{"compound": "CrPd3Pt4", "space_group": "#139", "method": "r²SCAN", "resistivity × MFP, worst axis [×10⁻¹⁶ Ω m²]": 10.5, "current spin polarisation P [%]": 14}
{"compound": "In6KZn", "space_group": "#123", "method": "r²SCAN", "resistivity × MFP, worst axis [×10⁻¹⁶ Ω m²]": 48.4}
{"compound": "Ag2BaNi3", "space_group": "#191", "method": "r²SCAN", "resistivity × MFP, worst axis [×10⁻¹⁶ Ω m²]": 21.1, "current spin polarisation P [%]": 37}
{"compound": "CuZnSeS", "space_group": "R3m", "method": "r²SCAN", "resistivity × MFP, worst axis [×10⁻¹⁶ Ω m²]": 20.8}
{"compound": "B2La3Pd7", "space_group": "#166", "method": "r²SCAN", "resistivity × MFP, worst axis [×10⁻¹⁶ Ω m²]": 18.9}
{"compound": "AsIn2Se", "space_group": "#123", "method": "r²SCAN", "resistivity × MFP, worst axis [×10⁻¹⁶ Ω m²]": 17.2}
{"compound": "CaYAu2", "space_group": "Amm2", "method": "r²SCAN", "resistivity × MFP, worst axis [×10⁻¹⁶ Ω m²]": 27.6}
{"compound": "La2RhSn6", "space_group": "Amm2", "method": "r²SCAN", "resistivity × MFP, worst axis [×10⁻¹⁶ Ω m²]": 116}